DFT results

F8 Sc2 Sr1 (C2/m, #12)
functional: r²SCAN
maximum phonon wavenumber: 574 cm-1
highest Γ-point LO phonon wavenumber: 574 cm-1
average phonon frequency ⟨ω⟩: 286 cm-1
Debye temperature from the mean lattice vibrational frequency: 549 K
largest phonon band gap: 0 cm-1
vibrational energy at 0 K: 53.2 meV per atom

LiLaTiO4 (P4/nmm), at 600 K
functional: r²SCAN
lattice thermal conductivity κL of an individual 100 nm crystallite along the a axis: 3.5 W/m-K
b-axis lattice thermal conductivity of a single 100 nm grain: 3.5 W/m-K
phonon thermal conductivity in the c direction inside one 100 nm grain: 2.4 W/m-K